Formula; System; Functional; Remark; Stable charge state across the a-In2O3 band gap [e]
H_i point defect near the interface of a-HfO2 on a-In2O3; amorphous In2O3 layer, 2.3 Å away from interface 1, bonded to 1 oxygen when the charge is +1 and to 2 indium when it is -1; HSE; "one site in one model; shallow levels aren't counted; includes a wider rearrangement of the stack"; 1